hybrid DFT (HSE06) gives Cu on Zn's site next to Mg on Zn's site in wurtzite ZnO (space group P63mc) (charge +1, spin 1, about C1 symmetry, nucleus: Cu with 4 O at 1.89 to 1.90 Å, part of the defect and with the most spin) a net unpaired spin inside the atomic Voronoi polyhedron of 1.008 electrons, a l = 0 projected spin population in the atom's PAW sphere of -0.009 electrons, a l = 1 component of the spin population in the atom's PAW sphere of 0.017 electrons and an atomic d spin population ρd (PAW sphere) of 0.981 electrons.
rev-vdW-DF2//r²SCAN+rVV10 predicts that the etch step *Al + *OH + HF(g) + HF(g) → *Al-F + HF(g) + H2O(g) (HF turning OH into H2O, with a second HF as the proton's relay) on AlN(10-10) with all top-layer Al and N atoms singly terminated by OH and H, respectively (0.93 nm² cell) (remark: not checked against measurements; the surface is metastable, as it has a lower form) has a pre-reaction coadsorption energy of the two molecules (negative values indicate binding) of -1.47 eV, a reaction energy from separated reactants to separated products of -0.40 eV, a reaction energy from separated reactants to separated products at the most favorable site found of -0.40 eV, an E(adsorbed products) − E(separated reactants) of -1.30 eV and an E_des (both gaseous products together) of 0.90 eV.